DFT results

compound  symmetry  system  theory  remark  result
OSG (SiCOH) with a Si-CH₂-Si to Si-O-Si ratio of 1:3 (Si₃₂C₁₆O₄₈H₃₂ cell)  -  one CO molecule, at the TS, bottleneck of one cell, ring = 7 Si + 7 O, d(bottleneck center–nearest atom) = 2.46 Å in the unperturbed host, guest–host d_min = 2.69 Å for C···O  r2SCAN+rVV10  the glass is a bond-switching model  rigid-host harmonic ω_max of the guest 2150 cm-1; harmonic wavenumber ν̃ of the 2nd highest guest mode in a rigid glass matrix 280 cm-1; 3rd highest harmonic frequency from the guest-only partial Hessian 220 cm-1; 4th highest harmonic frequency of the guest (host atoms fixed) 180 cm-1; 5th highest harmonic frequency of the guest (host atoms fixed) 170 cm-1
β-trisilicon tetranitride  No. 176  nitrogen–silicon divacancy (Va_N–Va_Si), on N bonded to 3 Si at 1.73 Å on average, magnetization 3 μB per cell at charge +2 and 2 μB per cell at charge +1  r2SCAN + one-dimensional multiphonon theory with HSE06 coupling  the same atoms are lower as another defect; the spin is unsure; one charge would lose its carrier to a band; such values missed their lab check badly, and real capture can be far faster  hole-capture cross section of the +1 charge state at 300 K, direct multiphonon process 1e-23 cm²
Si2CN4  Aea2  B on N's site, on the 8b site with 1 C neighbours at a mean 1.21 Å  DD-RSH-CAM  the carriers may be the host's own; a charge may not be stable  lowest stable charge state -2 e
polar orthorhombic (Pca21) Hf₀.₅Zr₀.₅O₂ with Zn on 3.12% of the cation sites and compensating vacancies on 1.56% of the O sites  -  no applied stress, one SQS realization with cell contents Zr₁₆Hf₁₅ZnO₆₃  HSE06 on r2SCAN+rVV10 geometries  not checked against measurements  calculated E_g (counting any defect levels) 5.14 eV
amorphous In-Ga-Zn oxide (In:Ga:Zn = 1:1:2)  -  O atom (bonded to 2 In and 2 Zn; 3.03 Å from the defect) at an O vacancy (charge +2; the missing O was bonded to 1 In, 1 Ga and 2 Zn; nearest metals Zn at 1.8 Å, In at 2.3 Å, Zn at 2.5 Å, Zn at 3.0 Å and Ga at 3.1 Å)  r²SCAN  not checked against measurements; a learned potential made the glass; includes a lasting rearrangement of the glass; without the cell's charged background, about 0.2 eV higher per unit of positive charge; with the core hole its sign may differ  initial-state O 1s core-level binding energy shift relative to the O average in the defect-free film -0.23 eV; O 1s binding energy shift without final-state effects, relative to the same atom in the absence of the defect 0.08 eV
loss of NCO from TeCl(NCO) to give TeCl in the gas phase  -  -  ωB97M-V//ωB97X-D3(BJ)  not checked against measurements  D_0 2.43 eV
TiO₂:Al (rutile, 2 Al_Ti + 1 V_O in 16 f.u.)  -  min-energy config. found, (101) film, -2% biaxial strain, SG P1, ideal rutile axes, monodomain, 0 K, const. strain  PBEsol  the same calculation in r2SCAN+rVV10 missed its lab check; the rutile cell can't hold a distortion that may lower it; for one orientation of the dopants; the cell is polar, so this may be a frozen ferroelectric's response; r2SCAN+rVV10 missed a lab check of how strain shifts anatase's soft mode; undoped rutile TiO2 comes out much too soft  out-of-plane induced polarization at 1 MV/cm (softer sense) 23.14 μC cm⁻²; volumetric energy storage density (ESD) at 1 MV/cm across the film thickness in the softer bias polarity 6.49 J/cm³
aqueous cleavage of the Zn-O bond of Zn(OH)(H2O)2-OSn(OH)3 (a cluster model of an oxide of In, Ga, Zn or Sn, such as IGZO or ITO) by HF with H3O⁺  -  1 M pre-complexed etchant, +3 explicit H2O, new metal-ligand bond forms first  B3LYP-D4/C-PCM  this method missed its lab check; the metal has fewer neighbors than in many solids, so may react far more easily than its film; the metal may hold too few waters; ωB97M-V's barriers on metals are below measured ones; forms with a further bridge, which can be much lower, were left out  rise in G at 25 °C evaluated between the same two points as the ωB97M-V barrier 15.7 kJ/mol